* WMoNi2P4 (Pmmn), slab: large: RPBE (remark: +2.62 eV on another face) RPBE adsorption energy of C relative to that of O 2.39 eV